First-principles data

MgAg2MnO4 [P2/m, monoclinic], (001) plane strained biaxially by -2.25% / N12 / volume: 11.2 Å³/atom
ordered Ga0.2Al0.8N [I4/m, tetragonal], ε_[100] = -4.5%, uniaxial / DFT-r2SCAN / volume: 8.3 Å³/atom
Sr6Pt2Au [P-31m, trigonal], (0001) plane strained biaxially by +1.2% / MS-PBEl / volume: 40.7 Å³/atom
Ta4ZnGaC2 [P-6m2] / PET-OMAD-S (machine-learned potential) / volume: 14.0 Å³/atom
Cr4AlN3 [P63/mmc] / DFT-r2SCAN / volume: 10.5 Å³/atom
Na2ZnGeTe4 [I-4, tetragonal] / DFT-PBEsol (remark: doubtful: it relaxed to a cell whose proportions differ from the given one's by over 8%) / volume: 32.4 Å³/atom
ordered Zr3Hg0.5Zn0.5 [Pm-3, cubic] / DFT-r2SCAN / volume: 21.2 Å³/atom
Y3Pd3CdIn2 [Amm2, orthorhombic] / DFT-PBEsol / volume: 21.0 Å³/atom
WRu4NiAl2 [R-3m, rhombohedral], (10-10) plane strained biaxially by -1.2% / DFT-HSE06 / volume: 13.1 Å³/atom
PdAgB2F8 [P-3m1, trigonal] / SevenNet-l3i5 (machine-learned potential) / volume: 15.0 Å³/atom
MoRu5 [Cmmm, orthorhombic], (001) plane strained biaxially by -2% / PET-OMat-S (machine-learned potential) / volume: 13.9 Å³/atom
SrPd2SnP [I4mm, tetragonal], (001) plane strained biaxially by -2.4% / MACE-MPA-0 (machine-learned potential) / volume: 20.9 Å³/atom
K3MoS4 [I-43m, cubic] / DFT-r2SCAN / volume: 28.5 Å³/atom
Mo2CrN [P63/mmc, hexagonal] / DFT-r2SCAN / volume: 12.8 Å³/atom
InGaPSb [P-4m2, tetragonal] / DFT-PBEsol / volume: 26.9 Å³/atom
TiMo2S8 [P-3m1], at 3 GPa / HSE06+D3(BJ) (remark: doubtful: the cell's symmetry or starting geometry may have kept it from a lower structure) / volume: 18.5 Å³/atom
SrMg4Ag5 [P4/mmm] / PET-OMat-S (machine-learned potential) / volume: 20.6 Å³/atom
ZnPbSSe [R3m, rhombohedral] / DFT-PBEsol / volume: 21.9 Å³/atom
BaMg2AgSi [I4mm, tetragonal] / DFT-r2SCAN / volume: 25.1 Å³/atom
AuCuBr6 [R-3, rhombohedral] / DFT-PBEsol / volume: 26.0 Å³/atom
Sc2H2FBr3 [P3m1, trigonal] / HSE06+D3 / volume: 17.3 Å³/atom
InGa6As5Bi2 [Imm2, orthorhombic] / DFT-r2SCAN / volume: 26.0 Å³/atom
Pb3Ti2O5F4 [I4/mmm], at 8 GPa / MACE-MPA-0+D3(BJ) (machine-learned potential) / volume: 12.4 Å³/atom
HfZr2S2Te3Se [P1, triclinic] / r²SCAN+D3(BJ) / volume: 27.5 Å³/atom